formula	space group	method	ΔH$_f$ [eV per atom]
tetragonal scandium uranium oxide (ScUO$_4$)	P4/mmm	r2SCAN	-3.64